1. bare cubic TaN(100), distorted, surface N atom (bonded to 5 Ta, and to Mo of the adsorbate; 0.6 Å below the adsorbate-free surface's top heavy atom) beside intact adsorbed MoO2Cl2, coverage 0.65 per nm²: r2SCAN+rVV10 (remark: the thin slab distorts; the surface is metastable, as it has a lower form) shortest N-Ta bond distance 2.23 Å, d_max(N–Ta) 2.26 Å, substrate–adsorbate bond distance d(N–Mo) 2.13 Å